Simulation summary

PBEsol run on Eu₂FeH₆ (space group #225), biaxially strained by -0.5% in the (001) plane (remark: without LO-TO splitting) finished: top optical phonon = 1599 cm⁻¹
PBEsol run on Ir₂NiAu₂ (space group #166), lattice fixed to that of Ir₂Cu₂Ni (remark: without LO-TO splitting) finished: top optical phonon = 356 cm⁻¹